DFT results

| Formula | Case | Method | H-C distance (forming bond) [Å] | H-C Mayer bond order (forming bond) |
|---|---|---|---|---|
| proton-transfer transition state of the gas-phase ligand exchange Al(CH3)2Cl + (CH3)3CNH2 → Al((CH3)3CNH)(CH3)Cl + CH4 | via the spin-singlet route | ωB97X-D3(BJ) | 1.41 | 0.46 |